First-principles data

Task: estimate the PBEsol ΔSCF on r2SCAN+rVV10 geometries result for a W atom (in C8H19N2OW; bonded to 2 N and O, and to 2 O of the surface) of the adsorbed product of the step O-W(NtBu)2(NMe2)* + H2O → O-W(NtBu)2(OH)* + HNMe2 (earlier: W(NtBu)2(NMe2)2 binds at O-H and loses NMe2 as HNMe2) on hydroxylated m-HfO2(-111) slab with 2.3 singly coordinated and 2.3 bridge-bonded OH groups per nm² of surface (at a coverage of 0.76/nm²) (remark: not checked against measurements; the product may have lower forms; less sure for a transition metal in a compound).
Answer: core-level W 4f7/2 binding-energy shift (relative to W bonded to 4 N in gaseous W(NtBu)2(NMe2)2) 0.92 eV

Q: What does HSE06 ΔSCF on r2SCAN+rVV10 geometries give for a W atom (in a molecule with no bond to the surface; bonded to 4 N) of intact adsorbed W(NtBu)2(NMe2)2 on β-Si3N4(0001) with 6.0 NH2 and 6.0 NH per nm² (coverage 0.67 per nm²) (remark: not checked against measurements; less sure for a transition metal in a compound)?
A: The core-level W 4f7/2 binding-energy shift (relative to W bonded to 4 N in gaseous W(NtBu)2(NMe2)2) is -0.64 eV.